DFT results

In4Al2PSb5 (space group P3m1, #156) was studied in DFT (PBEsol), where its bulk modulus equals 48 GPa.
ordered BaS0.5Se0.5 (space group R3m, #160) was studied in DFT (r2SCAN), where its lowest optical phonon at the zone centre (negative if imaginary) equals 66.74 cm⁻¹, its mean lattice thermal conductivity at 300 K equals 3.266 W/(m K), its lattice thermal conductivity across the c axis at 300 K equals 3.347 W/(m K), its lattice thermal conductivity along the c axis at 300 K equals 3.104 W/(m K) and its mean lattice thermal conductivity at 300 K with a single isotope of each element equals 3.293 W/(m K).
Ca4Bi2O (space group I4/mmm) was studied in r2SCAN+D3(BJ)-ATM, where its static dielectric constant equals 26.
Within hybrid DFT (HSE06), C40 NbSi2 (space group P6222, #180) is found to have a density of states within about 0.2 eV of the Fermi level of 0.295 states/eV per atom.
Cu2GeS3 (space group Imm2, #44) (+2.4% strain along [001], no Poisson relaxation) was studied in CHGNet 0.3.0 (machine-learned potential), where its lowest optical phonon at the zone centre (negative if imaginary) equals 42.60 cm⁻¹.
Within DFT (PBEsol), VGa (space group Cmcm, #63) is found to have a formation energy of -0.2 eV per atom.
PtS (space group P42/mmc) (-2.4% biaxial strain in the (110) plane, other dimensions held) was studied in M08-HX, where its theoretical band gap equals 4.2 eV. Experiment gives unstrained PtS (P42/mmc) a band gap of 0.64 eV (thermal gap).
SrCaPdGa (space group Amm2) was studied in SCAN, where its density of states within about 0.2 eV of the Fermi level equals 0.551 states/eV per atom and its mean Fermi velocity equals 5.052 10⁵ m/s.